{"compound": "α-quartz SiO2", "space_group": "P3221", "system": "N on O's site next to N on O's site, charge +1, spin 1/2, about C1 symmetry, nucleus: N with 1 N at 1.38 Å and 2 Si at 1.81 to 1.87 Å, part of the defect and with the most spin", "method": "hybrid DFT (HSE06)", "p contribution to the site's PAW-sphere spin magnetisation [electrons]": 0.305}
{"compound": "gas-phase ion-pair formation e⁻ + Al(EtCp)Me → Al(EtCp)⁺ + CH3⁻ + e⁻", "method": "r²SCAN-D4//ωB97X-D3(BJ)", "remark": "not checked against measurements", "thermodynamic energy threshold E_thr at 0 K [eV]": 8.43}
{"compound": "surface reaction SiBrCl2_ads → SiCl2_ads + Br_ads on C54-type TiSi2(131) terminated by both Si and Ti atoms (axis convention a < b < c)", "method": "rev-vdW-DF2", "remark": "this method missed its lab check", "activation barrier relative to the adsorbed reactant [eV]": 0.02}
{"compound": "a-InGaZnO4 (cooling rate 3 K/ps)", "system": "O atom (bonded to 1 In and 2 Ga; 2.68 Å from the defect) at interstitial H (charge -1; as H on metal; nearest metals In at 1.8 Å, Ga at 1.9 Å, Ga at 2.5 Å, Ga at 2.8 Å and In at 3.8 Å)", "method": "DFT (r2SCAN)", "remark": "not checked against measurements; a learned potential made the glass; usually not the lowest form at this charge; includes a lasting rearrangement of the glass; without the cell's charged background, about 0.2 eV higher per unit of positive charge; with the core hole its sign may differ", "ΔE_B(O 1s, initial state) with respect to the pristine-film O average [eV]": 0.28, "change in the atom's initial-state O 1s binding energy on introducing the defect [eV]": -0.30}
{"compound": "NO(ads) on Ir(211)", "system": "supercell area of 1.09 nm²", "method": "rev-vdW-DF2", "work function at a coverage of 12.8 per nm² [eV]": 5.36, "mean Bader partial charge summed over each adsorbate, at 12.8 adsorbates per square nanometer [e]": -0.32, "work function at a coverage of 13.7 per nm² [eV]": 5.62, "mean Bader partial charge summed over each adsorbate, at 13.7 adsorbates per square nanometer [e]": -0.36, "work function at a coverage of 14.6 per nm² [eV]": 5.38, "mean Bader partial charge summed over each adsorbate, at 14.6 adsorbates per square nanometer [e]": -0.30}
{"compound": "gas-phase dissociative electron attachment e⁻ + HfCl3(NHMe) → HfCl2(NHMe) + Cl⁻", "method": "r²SCAN-D4//ωB97X-D3(BJ)", "remark": "not checked against measurements", "thermodynamic energy threshold E_thr at 0 K [eV]": 1.72}
{"compound": "Cu", "space_group": "Fm-3m", "system": "Ni on Cu's site at the coherent twin boundary on (111)", "method": "DFT (r2SCAN)", "remark": "this method missed its lab check", "change in fault energy per 1% of sites, estimated for a dilute random solid solution [mJ/m²]": 0.6}
{"compound": "a-In–Ga–Zn–O with cation ratio In:Ga:Zn = 4:2:3", "system": "O atom (bonded to 3 In and 1 Zn; 2.76 Å from the defect) at interstitial H (charge -1; as H on metal; nearest metals Zn at 1.7 Å, Zn at 1.8 Å, In at 2.4 Å, In at 3.2 Å and Ga at 3.2 Å)", "method": "LAK on r²SCAN geometries", "remark": "such values missed their lab check; a learned potential made the glass; usually not the lowest form at this charge; includes a lasting rearrangement of the glass", "electric quadrupole coupling constant C_Q of the O-17 nucleus [MHz]": 1.94}
{"compound": "clean W(110)", "system": "one impact of a neutral 25 eV Cl atom, θ = 0° from the surface normal, impact parameter b = 0.87 Å (W, top layer) and 0.84 Å (W, depth 2.1 Å), T_slab = 0 K, depth = 0 at the topmost host atom, negative above", "method": "r²SCAN molecular dynamics", "remark": "one trajectory, not a mean", "potential energy change ΔV at 0.7 fs along the trajectory [eV]": -1.74, "potential energy change ΔV at 5.9 fs along the trajectory [eV]": -2.76, "potential energy change ΔV at 11 fs along the trajectory [eV]": -3.46, "potential energy change ΔV at 16.2 fs along the trajectory [eV]": 1.27, "potential energy change ΔV at 20.7 fs along the trajectory [eV]": 13.37, "potential energy change ΔV at 24.4 fs along the trajectory [eV]": 7.26}
{"compound": "shorted parallel-plate capacitor made of (0001)-oriented WZ Al0.67Sc0.33N and (111)-oriented, nitrogen-terminated NbN electrodes", "system": "8-cation-layer film, minority cations ordered in zigzag chains, NaCl-type NbN electrodes strained to the film's lattice, monodomain, sharp interfaces", "method": "PBEsol on r²SCAN+rVV10 geometries", "remark": "not checked against measurements; the electrode is strained by up to 5.0%; an electrode reconstructed", "internal electric field along the film normal (positive along the polarization) [MV/cm]": -0.7}
{"compound": "cubic Nb4C3", "space_group": "Pm-3m", "method": "optB88-vdW//rev-vdW-DF2", "remark": "not checked against measurements; has imaginary modes", "ΔH_f [eV per atom]": -0.47}
{"compound": "clean Ru(0001)", "system": "reaction AlMe2(OiPr) → AlMe(OiPr)* + Me* (AlMe2(OiPr) = isopropoxodimethylaluminium), at a gas pressure of 10 Pa, in a 1.01 nm² simulation cell", "method": "transition-state theory on optB88-vdW//r²SCAN+rVV10", "remark": "r2SCAN+rVV10 missed its lab check on sticking probabilities; an upper limit; no saddle was found", "log10 of the site-normalised net rate (s⁻¹) at 150 °C, parallel reactions not considered": 4.4, "log10 of the site-normalised net rate (s⁻¹) at 250 °C, parallel reactions not considered": 4.3, "log10 of the site-normalised net rate (s⁻¹) at 350 °C, parallel reactions not considered": 4.3, "log10 of the site-normalised net rate (s⁻¹) at 450 °C, parallel reactions not considered": 2.8}
{"compound": "a-In–Ga–Zn–O with cation ratio In:Ga:Zn = 1:2:1", "system": "In atom (bonded to 5 O; 2.87 Å from the defect) at an O vacancy holding one H (charge +1; as H on metal; the missing O was bonded to 1 In and 2 Ga; nearest metals Ga at 1.9 Å, In at 2.0 Å, Ga at 2.9 Å, In at 3.1 Å and Zn at 3.3 Å)", "method": "DFT (r2SCAN)", "remark": "such values missed their lab check, which had only other elements; a learned potential made the glass; includes a lasting rearrangement of the glass", "¹¹⁵In NQCC (C_Q) [MHz]": 211, "quadrupolar asymmetry parameter η_Q": 0.42}
{"compound": "gaseous WO2(OMe)", "system": "name: methoxodioxotungsten", "method": "ωB97M-V without VV10//ωB97X-D3(BJ)", "remark": "not checked against measurements", "average static electronic dipole polarizability [Å^3]": 9.30}
{"compound": "polar orthorhombic (Pca21) HfO2 with Sm on 18.8% of the cation sites and compensating vacancies on 4.69% of the O sites", "system": "stress-free, one quasi-random Hf26Sm6O61 cell, single domain, axis 1 the long one and 3 along the polarization as counted from fluorite", "method": "hybrid DFT (HSE06)", "remark": "not checked against measurements; the polar phase is strongly distorted", "e33 [C/m²]": -0.52, "e31 [C/m²]": -0.44, "e32 [C/m²]": -0.36, "e15 [C/m²]": 0.12, "e24 [C/m²]": 0.51}
{"compound": "a single Os adatom on monolayer MoS2", "method": "transition-state theory on HSE06//r²SCAN+rVV10 with r²SCAN+rVV10's prefactor", "remark": "the same calculation in r2SCAN+rVV10 missed its lab check on barriers", "rate constant k_hop(25 °C) per path, easiest direction [s⁻¹]": 1e-10, "rate constant k_hop(100 °C) per path, easiest direction [s⁻¹]": 5e-06, "rate constant k_hop(250 °C) per path, easiest direction [s⁻¹]": 1.1, "rate constant k_hop(400 °C) per path, easiest direction [s⁻¹]": 980}
{"compound": "amorphous HfO2/amorphous In3GaZn2O8 heterostructure", "system": "Hf atom (bonded to 6 O at 1.98 to 2.22 Å; 5.5 Å into the amorphous HfO2 from the interface) in a stack", "method": "hybrid DFT (HSE06)", "remark": "one small model of the interface", "ground-state intrinsic atomic orbital (IAO) charge on the hafnium atom [e]": 1.54}
{"compound": "W on an inner site of N in free-standing monolayer WSi2N4", "method": "r²SCAN+rVV10 + SOC", "remark": "such values missed their lab check", "transition level ε(+1/0) measured from the VBM [eV]": 0.21, "transition level ε(+1/0) measured down from the CBM [eV]": 2.02, "defect level ε(+1/0) with respect to the vacuum level [eV]": -5.01, "transition level ε(0/-1) measured from the VBM [eV]": 1.61, "transition level ε(0/-1) measured down from the CBM [eV]": 0.62, "defect level ε(0/-1) with respect to the vacuum level [eV]": -3.60}
{"compound": "tetragonal tungsten silicide (WSi2)", "space_group": "I4/mmm", "system": "C11b lattice, tensile axis [001], 8 GPa isotropic pressure maintained, all other σ_ij relaxed, σ and ε taken from the pressurized state", "method": "DFT (r2SCAN)", "remark": "not checked against measurements; in r2SCAN an instability sets in before the peak", "tensile σ_ideal (first true-stress peak) [GPa]": 45.9, "nominal tensile strain at the stress maximum [%]": 17.5}
{"compound": "silicon–tungsten neutral-atom pair in isolation", "system": "lowest-energy state found, classical scattering from the repulsive branch, as a function of c.m. collision energy", "method": "scalar-relativistic PBE0", "remark": "not checked against measurements", "transport cross section at 100 eV [Å²]": 3.93, "transport cross section at 300 eV [Å²]": 2.42, "transport cross section at 1000 eV [Å²]": 1.25, "transport cross section at 3000 eV [Å²]": 0.636}
{"compound": "bond scission of adsorbed SiI2N(CH3)2 that gives N(CH3)2* and SiI2* on the Si-terminated (10-12) surface of TaSi2", "method": "RPBE//rev-vdW-DF2", "remark": "not checked against measurements", "ΔE_rxn (species adsorbed separately) [eV]": 0.09}
{"compound": "Ge(100)-2×1 with the dangling bond of every dimer atom saturated by one Cl", "system": "etch step (*Ge)2(*GeCl)GeCl + HF(g) → (*Ge)2(*GeCl)GeF + HCl(g) (HF replacing Cl), cell area 1.28 nm²", "method": "HSE06-D3(BJ)//r²SCAN+rVV10", "remark": "not checked against measurements", "reactant adsorption energy (negative if bound) [eV]": -0.23, "energy of the separated products relative to the separated reactants [eV]": 0.49, "E(adsorbed products) − E(separated reactants) [eV]": 0.33, "desorption energy of the gas-phase product [eV]": 0.16}
{"compound": "tetragonal lead(II) titanate", "system": "point defect Sn_Pb", "method": "DD-RSH-CAM", "transition level ε(+2/0) measured from the VBM [eV]": 1.27, "transition level ε(+2/0) measured down from the CBM [eV]": 2.61}
{"compound": "porous low-k organosilicate glass (SiCOH) with two methyl groups per three Si atoms (simulated as Si27C18O45H54)", "system": "reaction Si-O + HCl → Si-Cl + H-O of one molecule with one Si-O bond, 3-bond average, typical sites", "method": "r²SCAN+rVV10", "remark": "this method missed its lab check on reaction energies; the glass is a bond-switching model", "ΔE_r with respect to the isolated gas molecule and the empty glass host (exothermic if < 0) [eV]": 0.42}